Computed values

Task: estimate the rev-vdW-DF2 result for CpH(ads) → Cp(ads) + H(ads) on W(110) (remark: not checked against measurements).
Answer: reaction energy for separately adsorbed reactants and products -0.61 eV

Task: estimate the r²SCAN+rVV10//rev-vdW-DF2 result for the surface reaction RuO3_ads → RuO2_ads + O_ads on single-crystal Ru(10-15) (remark: this method puts whole depositions too far uphill).
Answer: reaction energy for separately adsorbed reactants and products -1.10 eV

Q: What does r²SCAN+rVV10//rev-vdW-DF2 give for the reaction CHC(O)CHC(C)O* + O* → CC(O)CHC(C)O* + OH* on Mo(111) (remark: not checked against measurements)?
A: The reaction energy for separately adsorbed reactants and products is 0.71 eV.

Q: What does optB88-vdW//rev-vdW-DF2 give for the dissociation of SiH2OC(CH3)(CHC(CH3)(O))* into acac* and SiH2* on Si-terminated NiSi2(111) (acac: acetylacetonate) (remark: not checked against measurements)?
A: The reaction energy for separately adsorbed reactants and products is 0.71 eV.

Q: What does rev-vdW-DF2 give for the step RhH* + H* ⟶ H2* + Rh* on the Rh(111) slab (remark: this method puts whole depositions too far uphill)?
A: The reaction energy for separately adsorbed reactants and products is 0.61 eV.

Q: What does rev-vdW-DF2//r²SCAN+rVV10 give for the reaction [C6H6N]* + Hf(NMe2)4 → NMe2* + [C6H6N]Hf(NMe2)3 (Hf(NMe2)4 = tetrakis(dimethylamido)hafnium) at a full inhibitor layer of aniline (bound by aniline + OH* → C6H6N* + H2O; 2.7 per nm²) on amorphous MoO3 with an OH density of 4.1 nm⁻², as a model of native Mo oxide (1.46 nm² supercell) (remark: not checked against measurements; a structure isn't fully relaxed; one patch of a glass that a learned potential made)?
A: The reaction energy from the separated reactants to the adsorbed products is -0.67 eV.

Task: estimate the RPBE//rev-vdW-DF2 result for the reaction Ni(Cp)* + O* → Ni* + cyclo[CH(O)CHCHCHCH]* on Ni(111) (remark: this method puts whole depositions too far uphill).
Answer: reaction energy for separately adsorbed reactants and products 1.85 eV

Task: estimate the optB88-vdW//r²SCAN+rVV10 result for the reaction Ru(chd)(CO)3 → Ru(chd)(CO)2* + CO (Ru(chd)(CO)3 = tricarbonyl(1,3-cyclohexadiene)ruthenium) on TiN(111) with θ(O) = 1 at the next N sites and θ(H) = 1/3 on top of the O (0.93 nm² supercell) (remark: not checked against measurements).
Answer: reaction energy from the separated reactants to the adsorbed products 0.10 eV, energy of the separated products relative to the separated reactants 0.44 eV and byproduct desorption energy, E_des 0.34 eV

Task: estimate the optB88-vdW//r²SCAN+rVV10 result for the reaction AlMe2(OiPr) → AlC5H13O(H)* (in which the surface's O-H bond parts, with what it took from the surface in brackets; AlMe2(OiPr) = isopropoxodimethylaluminium) on amorphous Al2O3 with 7.2 OH/nm² (1.11 nm² supercell) (remark: not checked against measurements; one patch of a glass that a learned potential made; the slab has a lower form).
Answer: reaction energy from the separated reactants to the adsorbed products -2.51 eV

Task: estimate the ωB97M-V//r²SCAN+rVV10 result for the reaction O-[C5H13O2Si]* + RuCp2 → O-Ru(C5H5)* + [C5H13O2Si]C5H5 (RuCp2 = bis(cyclopentadienyl)ruthenium) at a full inhibitor layer of trimethoxy(propyl)silane (bound by Si(nPr)(OMe)3 + H* → SiC5H13O2* + CH4O; 2.8 per nm²), less one molecule per cell, on amorphous SiO2 with 4.1 OH per nm² (1.45 nm² cell) (remark: not checked against measurements; one patch of a glass that a learned potential made; the separated products may be too high; the slab has a lower form).
Answer: energy of the separated products relative to the separated reactants 3.56 eV

Q: What does rev-vdW-DF2 on r²SCAN+rVV10 geometries give for the reaction Si-H + HF → Si-F + H2 of one molecule with one Si-H bond in hydrogenated amorphous silicon, with 10% H (modelled as H12Si108) (at one 1.49 Å bond picked for a low transition state, with the attacked Si bonded to H at 1.49, H at 1.49, Si at 2.30 and Si at 2.30 Å, and the leaving H to Si at 1.49 Å, the 2nd of 2 such) (remark: the same calculation in r2SCAN+rVV10 missed its lab check on reaction energies; a learned potential made the glass; some cells of the glass have a lower form)?
A: The E(reacted glass) + E(gas-phase by-product) − E(pristine glass) − E(gas-phase reactant) is -0.94 eV.

Task: estimate the optB88-vdW//r²SCAN+rVV10 result for the reaction pyridine → C5H4N* + H* (by C-H scission) on Cu (111), bare (0.88 nm² supercell) (remark: not checked against measurements).
Answer: reaction energy from the separated reactants to the adsorbed products -0.32 eV

Task: estimate the rev-vdW-DF2 result for the surface step CCH2CH2CHCCH2CHC* + O* → CCH2CH2CCCH2CHC* + OH* on the (211) face of iridium (remark: not checked against measurements).
Answer: reaction energy for separately adsorbed reactants and products -0.34 eV

Q: What does optB88-vdW//r²SCAN+rVV10 give for the reaction Ru(EtCp)* + H2 → RuH* + EtCpH on amorphous Si3N4 with 4.3 NH2 and 4.3 NH per nm², carrying the product of N-H* + Ru(EtCp)(dmpd) → N-Ru(EtCp)* + Hdmpd (1.16 nm² supercell) (remark: not checked against measurements; its edge-sharing tetrahedra may be unusually reactive; one patch of a glass that a learned potential made; the precursor's own reaction is doubtful; the reference surface relaxed to a lower form; the slab has a lower form; the surface rearranged as it relaxed)?
A: The reaction energy from the separated reactants to the adsorbed products is 0.53 eV, the energy of the separated products relative to the separated reactants is 3.12 eV and the byproduct desorption energy, E_des is 2.59 eV.

Q: What does RPBE//r²SCAN+rVV10 give for the etch step (*Si)SiF3 + F(g) → *Si• + SiF4(g) (F• breaking the last Si-Si back bond; once the site has reacted with 2 HF) on Si(111) with every top Si atom bearing a single H (1.15 nm² surface cell) (remark: not checked against measurements; its electronic state is in doubt)?
A: The E(adsorbed products) − E(separated reactants) is -4.86 eV and the reaction energy of the product desorption step is -0.16 eV.

Task: estimate the r²SCAN+rVV10//rev-vdW-DF2 result for the surface step Al(CH3)2* + TaF5* → Al(CH3)2F* + TaF4* on the aluminum-terminated (110) face of Al3Ta (remark: this method puts whole depositions too far uphill).
Answer: reaction energy for separately adsorbed reactants and products -0.80 eV